DFT results

## m-HfO2, Co interstitial defect, charge +3, spin 1, about Ci symmetry, nucleus: O with 1 Co at 1.82 Å and 3 Hf at 2.18 to 2.24 Å, 1.82 Å from the atom with the most spin, mean of 2 alike
DD-PBE0 on HSE06 geometries results
Fermi contact hyperfine coupling a_iso of ¹⁷O: -3.60 MHz
¹⁷O anisotropic HFCC A_aniso (A∥ = A_iso + 2A_aniso): -5.02 MHz
¹⁷O NQCC: -4.70 MHz
local spin population from Voronoi analysis: 0.021 electrons

## α-quartz SiO2 [P3221], Sn on Si's site next to interstitial O, charge +2, spin 1, about C1 symmetry, nucleus: O with 2 Si at 1.61 to 1.62 Å, 2.82 Å from the atom with the most spin
r2SCAN on HSE06 geometries results
remark: in a test radical the isotropic part was over 25% off the all-electron value
Fermi contact hyperfine coupling a_iso of ¹⁷O: -1.61 MHz
¹⁷O anisotropic HFCC A_aniso (A∥ = A_iso + 2A_aniso): -1.67 MHz

## sapphire (Al2O3), vacancy–Si complex (V(Al)–Si(Al)), charge 0, spin 1, about C1 symmetry, nucleus: O with 3 Al at 1.77 to 1.85 Å, 3.11 Å from the atom with the most spin
DFT-HSE06 results
Fermi contact hyperfine coupling a_iso of ¹⁷O: -5.72 MHz
¹⁷O anisotropic HFCC A_aniso (A∥ = A_iso + 2A_aniso): -4.58 MHz
local spin population from Voronoi analysis: 0.054 electrons
integrated s spin density inside the atomic PAW sphere: 0.002 electrons
p contribution to the site's PAW-sphere spin magnetisation: 0.048 electrons

## InGaZnO4 [P2/m], vacancy of Zn next to interstitial H, Ga and Zn ordered in rows, charge 0, spin 1/2, about C1 symmetry, nucleus: O with 1 Ga at 1.94 Å and 3 In at 2.21 to 2.23 Å, 2.67 Å from the atom with the most spin
r2SCAN on HSE06 geometries results
remark: this charge is never the stable one; in a test radical the isotropic part was over 25% off the all-electron value
Fermi contact hyperfine coupling a_iso of ¹⁷O: -5.95 MHz
¹⁷O anisotropic HFCC A_aniso (A∥ = A_iso + 2A_aniso): -8.32 MHz